Computed values

1. amorphous HfO2 with 6.7 OH/nm², tris(cyclopentadienyl)lanthanum adsorbed on a full inhibitor layer of (dimethylamino)trimethylsilane (bound by SiMe3(NMe2) + H* → SiC3H9* + C2H7N; 2.5 per nm²), less one molecule per cell,, 1.19 nm² cell: transition-state theory on optB88-vdW//r²SCAN+rVV10 (remark: not checked against measurements; one patch of a glass that a learned potential made; with estimated vibrations) Arrhenius activation energy Ea,des for desorption of the intact molecule, T = 250 °C 1.50 eV, lg(k_des/s⁻¹), molecular desorption, T = 150 °C 1.6, lg(k_des/s⁻¹), molecular desorption, T = 250 °C 5.0, lg(k_des/s⁻¹), molecular desorption, T = 350 °C 7.3